First-principles data

trigonal ZnSiCS [P3m1, #156], at the lattice parameters of CdSiCS by GGA-PBEsol → theoretical minimum direct band gap 0.533 eV
monoclinic ZrTi3O8 [Cm, #8], under biaxial strain of +1.5% in the (010) plane by vdW-DF-C09 → theoretical minimum direct band gap 2.699 eV
monoclinic Al2TaNbO8 [Cm, #8], +3% axial strain in the [100] direction by HSE06@PBE → theoretical minimum direct band gap 4.937 eV
Zn2SSe [P-4m2], +3% biaxial strain in the (001) plane, other dimensions held by HSE06@PBE → theoretical minimum direct band gap 2.239 eV
3C-silicon carbide by PW91 → theoretical minimum direct band gap 4.586 eV; vs measured: smallest direct gap 6.0 eV (cubic, 300 K)
tetragonal Hf3TiO8 [P-4m2, #115], at the lattice parameters of Hf3ZrO8 by r2SCAN0 → theoretical minimum direct band gap 4.852 eV
orthorhombic WMoO6 [Pmm2, #25], under 5 GPa by GGA-PBE → theoretical minimum direct band gap 0.614 eV
cuprite (cuprous oxide) by GGA-PBE → theoretical minimum direct band gap 0.580 eV; vs measured: band gap 2.2 eV (0 K)